Simulation summary

With r2SCAN ΔSCF on r2SCAN+rVV10 geometries, we obtain for a C atom (in C7H12NZr; bonded to 3 H and N; one of 2 alike) of the adsorbed product of the step O-Zr(C5H5)(NMe2)2* → O-ZrH(C5H5)(NMe2)* + MeN=CH2 (earlier: ZrCp(NMe2)3 binds at O-H and loses NMe2 as HNMe2) on α-cristobalite SiO2(101) with 4.9 single silanols per nm² (coverage 0.61 per nm²) (remark: not checked against measurements; the product may have lower forms) a core-level C 1s binding-energy shift (relative to C bonded to 3 H and N in gaseous ZrCp(NMe2)3) of 0.11 eV.

Calculations on a C atom (in C4H13N2Si; bonded to 3 H and N; one of 4 alike) of the adsorbed product of the step SiH(NMe2)3 → SiH(NMe2)2* + NMe2* on pristine monoclinic HfO2(-111) (coverage 0.76 per nm²) with PBEsol ΔSCF on r2SCAN+rVV10 geometries (remark: not checked against measurements; the product may have lower forms) yield a core-level C 1s binding-energy shift (relative to C bonded to 3 H and N in gaseous SiH(NMe2)3) of 0.32 eV.

Calculations on a C atom (in C2H6Al; bonded to 3 H and Al, and to W of the surface) of the adsorbed product of the step AlHMe2 → AlMe2* + H* on uncovered (110) face of tungsten (coverage 0.88 per nm²) with RPBE ΔSCF on r2SCAN+rVV10 geometries (remark: not checked against measurements; the product may have lower forms) yield a core-level C 1s binding-energy shift (relative to C bonded to 3 H and Al in gaseous AlHMe2, after adding the adsorbate-free surface's work function) of -1.52 eV.

Calculations on Sc on Si's site next to vanadium (V, which isn't a vacancy) on Si's site in 4H-SiC [P63mc] (4H polytype, charge 0, on the Si site with 4 C at 1.88 to 1.89 Å and the Si site with 4 C at 1.89 to 1.90 Å, atom: C with 1 V at 1.83 Å, 2 Si at 1.87 Å and 1 Sc at 2.15 Å, 1.8 Å from the defect) with r2SCAN ΔSCF (remark: such values missed their lab check) yield a core-level C 1s binding-energy shift (relative to the same site in the perfect crystal) of -0.45 eV, a core-level C 1s binding-energy shift (relative to the mean over C's sites in the perfect crystal) of -0.47 eV, an initial-state part of the C 1s shift (relative to the same site in the perfect crystal) of -0.04 eV and a final-state (screening) part of the C 1s shift (relative to the same site in the perfect crystal) of -0.41 eV.

With r2SCAN ΔSCF on r2SCAN+rVV10 geometries, we obtain for a C atom (in C8H20N2Si; bonded to 2 H, N and C; C-N 1.47 Å, C-C 1.52 Å; one of 2 alike) of reacted SiH2(NEt2)2 (split into C8H20N2Si (on O and Ru) and 2 × H (on Ru)) on O-precovered Ru(0001) (0.25 ML, hcp sites, 2×2) (coverage 0.57 per nm²) (remark: not checked against measurements; other products may be lower) a core-level C 1s binding-energy shift (relative to C bonded to 2 H, N and C in gaseous SiH2(NEt2)2, after adding the adsorbate-free surface's work function) of -0.58 eV, an initial-state part of the C 1s shift (relative to C bonded to 2 H, N and C in gaseous SiH2(NEt2)2, after adding the adsorbate-free surface's work function) of 0.95 eV and a final-state (screening) part of the C 1s shift (relative to C bonded to 2 H, N and C in gaseous SiH2(NEt2)2, after adding the adsorbate-free surface's work function) of -1.53 eV.